DFT results

compound	space group	theory	result
C₁₂H₈N₄S	C2/c	r2SCAN+rVV10	calculated minimum direct energy gap 2.89 eV
BaGa₂UCl₈	Pmmm	hybrid DFT (HSE06)	calculated minimum direct energy gap 2.07 eV
KAgBaCl₄	P2₁/m	hybrid DFT (HSE06)	calculated minimum direct energy gap 4.69 eV; bandgap calculated with spin–orbit coupling (SOC) 4.63 eV
KNaTeF₆	P312	hybrid DFT (HSE06)	calculated minimum direct energy gap 5.29 eV; bandgap calculated with spin–orbit coupling (SOC) 5.09 eV; calculated min. direct gap (incl. SOC) 5.16 eV
LaAs2	P21/c	GW (G0W0 from HSE06)	calculated minimum direct energy gap 1.39 eV; quasiparticle weight at the valence band maximum 0.77; QP weight at the CBM 0.78; bandgap calculated with spin–orbit coupling (SOC) 0.51 eV; calculated min. direct gap (incl. SOC) 1.36 eV
Sr₂ScRuO₆	Fm3̄m	hybrid DFT (HSE06)	calculated minimum direct energy gap 2.18 eV
CsK₂OsO₄	I4̄m2	DFT (r2SCAN)	calculated minimum direct energy gap 0.43 eV; bandgap calculated with spin–orbit coupling (SOC) 0.44 eV
Rb₂NaNpO₄	P2/m	hybrid DFT (HSE06)	calculated minimum direct energy gap 3.47 eV